Cohesive energy: calculated and measured

molybdenite (MoS2) (P63/mmc). Calculations give 5.04 eV/atom with r2SCAN+rVV10. Experiment gives 5.18 eV per atom, 1488.1 kJ/mol, or 5.1411 eV per atom (molybdenite-2H, 298 K, enthalpy of atomisation from thermochemical data) and 5.13 eV per atom (heats of formation).

AuCl (I41/amd). Calculations give 2.87 eV/atom with r2SCAN+rVV10 and 2.68 eV/atom with DFT-r2SCAN. Measurements give 526 kJ/mol, or 2.73 eV per atom (heats of formation) and 129.2 kcal/mol, or 2.801 eV per atom (298 K).

covellite CuS (P63/mmc). Calculations give 3.89 eV/atom with r2SCAN+rVV10, 3.71 eV/atom with DFT-r2SCAN and 3.49 eV/atom with DFT-PBE. Experiment gives 668 kJ/mol, or 3.46 eV per atom (heats of formation) and 670.2 kJ/mol, or 3.473 eV per atom (298 K).

NaCl-type SrS. Calculations give 4.5 eV/atom with DFT-PBE, 4.62 eV/atom with RPA, on the r2SCAN+rVV10 structure and 4.84 eV/atom with DFT-r2SCAN. In the lab it is 218.4 kcal/mol, or 4.735 eV per atom (experimental atomization energy per formula unit), 213.7 kcal/mol, or 4.633 eV per atom (rock salt) and 4.65 eV per atom (from formation heats).